Computed values

Calculations on an N atom (in C12H31MoN4; bonded to 2 C and Mo) of reacted Mo(NtBu)2(NMe2)2 (turned into C12H31MoN4 (with H from the slab, on O)) on amorphous SiO2 bearing 4.1 OH groups per square nanometer (adsorbed at an areal density of 0.34/nm²) with HSE06 ΔSCF on r2SCAN+rVV10 geometries (remark: its lab check passed, but had no case like this; one small patch, and a learned potential made the glass; the surface is metastable, as it has a lower form; other products may be lower) yield a N 1s core-level binding energy (CLBE, from the surface's pre-adsorption vacuum level, aligned to one measured peak) of 403.03 eV.

With PBEsol ΔSCF on r2SCAN+rVV10 geometries, we obtain for an N atom (bonded to 2 H and C, and to Mo of the surface) of intact adsorbed aniline on bare Mo(110) (coverage 0.89 per nm²) (remark: its lab check passed, but had no case like this) a N 1s binding energy (referenced to the Fermi level, calibrated to one measured line) of 400.52 eV.